Simulation summary

* LaO (Cmcm, No. 63), (010) surface plane: r2SCAN+rVV10 surface formation energy 0.3 J m-2
* Ta17SbN30 (Amm2, No. 38), (031) surface plane: r²SCAN surface formation energy 1.3 J m-2
* TiO2 (I4/mmm, No. 139): HSE calculated E_g^dir 3.92 eV, density 3.76 g/cc, energy above the convex hull of competing phases 49 meV atom⁻¹; vs lab value: TiO2 (anatase, I41/amd): smallest direct gap = 3.5 eV; TiO2 (rutile, P42/mnm): density = 4.17 g/cm³
* CuTi5Te10 (Cm, No. 8): r²SCAN (remark: the magnetic order is undecided) maximum on-site magnetic moment 0.29 μB, saturation magnetisation μ_0M_s 0.03 T, magnitude of the spin polarization at the Fermi level 55 %, energy of the lowest non-ferromagnetic order relative to the ferromagnetic state -1.3 meV per magnetic atom
* vasilite (Pd16S7): RPBE (remark: on (111)) zero-charge potential calculated with the RPBE functional 0.24 V, areal double-layer capacitance C_dl from DFT-RPBE 14.8 μF/cm²
* CdSiP2 (Pna21, No. 33): r2SCAN+rVV10 atomic volume 21 Å^3/atom
* Na5InO4 (Pmmn, No. 59): HSE calculated E_g^dir 3.33 eV, calculated energy gap including spin-orbit interaction 3.32 eV
* Ba2NiGe2 (Cmmm, No. 65): r²SCAN atomic volume 27 Å^3/atom
* K3ScF6 (Ia-3), (111) surface: r²SCAN valence band maximum below the vacuum level 6.8 eV
* Y2AlVO6 (P21/c, No. 14): r²SCAN atomic volume 11 Å^3/atom
* La8Ga16O35S (Cm, No. 8): r2SCANh net spin moment 0.0 Bohr magnetons per atom
* KH2S3 (P1, No. 1): r2SCAN+rVV10 density 1.76 g/cc, energy above the convex hull of competing phases 37 meV atom⁻¹, E_coh per atom 2.94 eV per atom
* TiTa2Fe2CoAs3 (Imm2, No. 44), (031) surface plane, spin polarization neglected: r²SCAN (remark: may be polar) surface formation energy 2.2 J m-2
* CaTi4O6 (Cmcm), (001) surface: r²SCAN surface formation energy 1.4 J m-2
* Fe2Pt (C2/m, No. 12): r²SCAN atomic volume 13 Å^3/atom
* Cs2NaLuH6 (Fm-3m, No. 225): r²SCAN atomic volume 19 Å^3/atom